At the r2SCAN level, a Ga atom (bonded to 5 O; 3.88 Å from the defect) at an O vacancy holding one H (charge +1; as H on metal; the missing O was bonded to 1 In, 1 Ga and 2 Zn; nearest metals Zn at 1.9 Å, Zn at 1.9 Å, In at 2.2 Å, Ga at 2.5 Å and Ga at 3.6 Å) in non-crystalline In–Ga–Zn oxide with [In]:[Ga]:[Zn] = 1:4:1 (remark: not checked against measurements; a learned potential made the glass; without the cell's charged background, about 0.2 eV higher per unit of positive charge; with the core hole its sign may differ) shows an initial-state ΔBE(Ga 1s) vs. the Ga mean in the defect-free film of 0.27 eV and a Ga 1s binding energy shift without final-state effects, relative to the same atom in the absence of the defect of 0.14 eV. According to r2SCAN, a Ga atom (bonded to 4 O; 3.75 Å from the defect) at interstitial H (charge -1; as H on metal; nearest metals Ga at 1.6 Å, Ga at 2.3 Å, Ga at 2.4 Å, Ga at 2.8 Å and Ga at 3.0 Å) in amorphous InGaO_x (In/Ga = 1/5) (remark: not checked against measurements; a learned potential made the glass; usually not the lowest form at this charge; without the cell's charged background, about 0.2 eV higher per unit of positive charge; with the core hole its sign may differ) has an initial-state ΔBE(Ga 1s) vs. the Ga mean in the defect-free film of -0.77 eV and a Ga 1s binding energy shift without final-state effects, relative to the same atom in the absence of the defect of -0.04 eV. According to r2SCAN, a Ga atom (with a share of the trapped electrons; neighbours O at 1.86, 1.93 and 2.02 Å; nearest metal Zn at 2.50 Å; 3.48 Å from the defect) at interstitial H (charge -1; as a hydroxyl; nearest metals Zn at 2.4 Å, Zn at 2.4 Å, Zn at 2.6 Å, Zn at 2.7 Å and Zn at 3.2 Å) in amorphous GaZnO_x (Ga/Zn = 1/1) (remark: not checked against measurements; a learned potential made the glass; metals trap two of the electrons; includes a lasting rearrangement of the glass; without the cell's charged background, about 0.2 eV higher per unit of positive charge; with the core hole its sign may differ) has an initial-state ΔBE(Ga 1s) vs. the Ga mean in the defect-free film of -0.40 eV and a Ga 1s binding energy shift without final-state effects, relative to the same atom in the absence of the defect of -0.11 eV. According to r2SCAN, a Ga atom (bonded to 4 O; 3.57 Å from the defect) at an O vacancy (charge 0; the missing O was bonded to 3 Ga; nearest metals Ga at 1.5 Å, Ga at 1.6 Å, Ga at 2.2 Å, Ga at 3.1 Å and Zn at 3.5 Å) in amorphous GaZnO_x (Ga/Zn = 5/1) (remark: not checked against measurements; a learned potential made the glass; with the core hole its sign may differ) has an initial-state ΔBE(Ga 1s) vs. the Ga mean in the defect-free film of -0.42 eV and a Ga 1s binding energy shift without final-state effects, relative to the same atom in the absence of the defect of -0.10 eV. At the r2SCAN level, a Ga atom (bonded to 5 O; 2.62 Å from the defect) at an O vacancy with one H 3.6 Å away (charge -1; as H on metal; the missing O was bonded to 1 In and 2 Ga; the metals nearest to the vacant site are In at 1.5 Å, Ga at 1.7 Å, In at 2.5 Å, Ga at 3.0 Å and Ga at 3.3 Å) in amorphous InGaO_x (In/Ga = 1/2) (remark: not checked against measurements; a learned potential made the glass; metals trap two of the electrons, and in HSE06 such forms are almost never as stable as charge +1; without the cell's charged background, about 0.2 eV higher per unit of positive charge; with the core hole its sign may differ) shows an initial-state ΔBE(Ga 1s) vs. the Ga mean in the defect-free film of -0.04 eV and a Ga 1s binding energy shift without final-state effects, relative to the same atom in the absence of the defect of -0.06 eV. At the r2SCAN level, a Ga atom (bonded to 5 O; 3.07 Å from the defect) at an O vacancy (charge +2; the missing O was bonded to 1 In and 2 Ga; nearest metals Ga at 2.0 Å, In at 2.0 Å, Ga at 3.0 Å, Ga at 3.1 Å and Ga at 3.5 Å) in non-crystalline In–Ga–Zn oxide with [In]:[Ga]:[Zn] = 2:3:1 (remark: not checked against measurements; a learned potential made the glass; without the cell's charged background, about 0.2 eV higher per unit of positive charge; with the core hole its sign may differ) shows an initial-state ΔBE(Ga 1s) vs. the Ga mean in the defect-free film of 0.32 eV and a Ga 1s binding energy shift without final-state effects, relative to the same atom in the absence of the defect of -0.01 eV. At the r2SCAN level, a Ga atom (with a share of the trapped electrons; neighbours O at 1.89, 1.92 and 1.95 Å; nearest metal Ga at 2.46 Å; 4.03 Å from the defect) at interstitial H (charge -1; as a hydroxyl; nearest metals In at 2.7 Å, In at 2.9 Å, Ga at 3.1 Å, Ga at 3.2 Å and In at 3.2 Å) in non-crystalline In–Ga–Zn oxide with [In]:[Ga]:[Zn] = 1:2:1 (remark: not checked against measurements; a learned potential made the glass; metals trap two of the electrons, and in HSE06 such forms are almost never as stable as charge +1; includes a lasting rearrangement of the glass; without the cell's charged background, about 0.2 eV higher per unit of positive charge; with the core hole its sign may differ) shows an initial-state ΔBE(Ga 1s) vs. the Ga mean in the defect-free film of 0.19 eV and a Ga 1s binding energy shift without final-state effects, relative to the same atom in the absence of the defect of 0.14 eV. According to r2SCAN, a Ga atom (bonded to 4 O; to 5 O without the defect; 2.55 Å from the defect) at an O vacancy holding one H (charge -1; as H on metal; the missing O was bonded to 3 Ga; nearest metals Ga at 1.9 Å, Ga at 1.9 Å, Ga at 2.0 Å, Ga at 2.6 Å and Ga at 3.2 Å) in Ga2O3 in the amorphous phase (remark: not checked against measurements; a learned potential made the glass; metals trap two of the electrons; without the cell's charged background, about 0.2 eV higher per unit of positive charge; with the core hole its sign may differ) has an initial-state ΔBE(Ga 1s) vs. the Ga mean in the defect-free film of 0.33 eV and a Ga 1s binding energy shift without final-state effects, relative to the same atom in the absence of the defect of -0.10 eV.